Calculated properties

Compound & Space group & System & Method & Volume [Å³ per atom] \\
\hline
LiHg3 & P63/mmc & - & PET-OMat-S (machine-learned potential) & 22.6 \\
ordered InSb$_{0.25}$As$_{0.75}$ & #156 & (0001) plane strained biaxially by -0.8% & DFT-PBE & 31.3 \\